| Crystal | Symmetry | Functional | Calculated band gap [eV] |
|---|---|---|---|
| Ag1 Al1 Be1 Te3 | P2₁ | hybrid DFT (HSE06) | 2.53 |
| Al1 O8 Rb1 W2 | P1̄ | PBE0 | 6.47 |
| Br3 Cr1 Na1 | R3c | r²SCAN+rVV10 | 0.00 |
| Au1 Cu1 F7 | Imma | DFT-PBE | 0.10 |
| Co1 Cs1 Fe1 O4 | P31c | r²SCAN+U | 1.76 |
| Au1 Lu4 Na3 O8 | R3̄m | DD-r²SCANH with spin-orbit coupling | 4.36 |
| FeNiAs2 | Pmn21 | DFT (r2SCAN) | 0.00 |
| Ni1 Sr8 Y1 | Cmcm | DFT (r2SCAN) | 0.00 |
| antifluorite K₂O | Fm3̄m | hybrid DFT (HSE06) | 3.23 |
| Al1 Mo1 O7 V1 | Pnma | DFT (r2SCAN) | 2.61 |
| Fe1 H5 La1 Mg1 | Imm2 | hybrid DFT (HSE06) | 1.14 |
| ThMn2C | P4/nmm | r²SCAN+rVV10 | 0.00 |